At the HISS level, Ti$_{6}$In$_{2}$P [P$\bar{6}$2m] shows a calculated band gap of 0.00 eV.
According to hybrid DFT (HSE06), K$_{2}$ScInO$_{4}$ [P2/m] has a calculated band gap of 4.50 eV.
At the BEEF-vdW level, Ru4GeSi3 [R3] (at 2 GPa) shows a calculated band gap of 0.18 eV.
At the DFT-PBEsol level, β-SrCN$_{2}$ shows a calculated band gap of 3.16 eV.
According to hybrid DFT (HSE06), MnNiGa [P6$_{3}$/mmc] has a calculated band gap of 0.00 eV.
At the DD-RSH-CAM level, AgZnF$_{3}$ [Pm$\bar{3}$m] shows a calculated band gap of 7.06 eV.
According to DFT-PBEsol, CuWSe$_{4}$ [P2/c] has a calculated band gap of 0.00 eV.
At the HSE12 level, TiRhCuSi2 [I-4m2] shows a calculated band gap of 0.00 eV.